| crystal | theory | remark | result |
|---|---|---|---|
| bond scission in SiF3N(CH3)2* giving N(CH3)2* and SiF3* on C49-TiSi2(021) terminated by Si atoms (lattice constants a < c < b) | r2SCAN+rVV10//rev-vdW-DF2 | the same calculation in rev-vdW-DF2 missed its lab check; DFT didn't follow the whole path | activation barrier from the adsorbed reactant 0.62 eV; energy of the transition state relative to the gas-phase reactant 0.06 eV |
| the reaction AlCl2* → AlCl* + Cl* on Mo(321) | rev-vdW-DF2 | this method missed its lab check | activation barrier from the adsorbed reactant 0.12 eV |
| cyclo[C(C)CCHCHCH]* → CCHCHCHCC* on Ir(111) | RPBE//rev-vdW-DF2 | - | activation barrier from the adsorbed reactant 0.80 eV |
| the reaction (MeCp)* → cyclo[C(CH2)CHCHCHCH]* + H* on Rh(111) | rev-vdW-DF2 | this method missed its lab check | activation barrier from the adsorbed reactant 0.38 eV |